Simulation summary

At the a mean-field microkinetic model on optB88-vdW//rev-vdW-DF2 (worse than guessing on published processes) level, thermal ALD of Mo on Mo(110) from MoF6, then N2H4 (doses: 10 Pa for 2 s then 100 Pa for 10 s, with 5 s purges) (remark: this model missed its lab check; saturation is unsure, as dense layers rebuild the surface; no growth of Mo, with solid MoN favoured; that may be false, as this functional puts deposition too far uphill; not yet steady) shows a net Mo growth per cycle (100 °C) of 0.00 atoms/nm².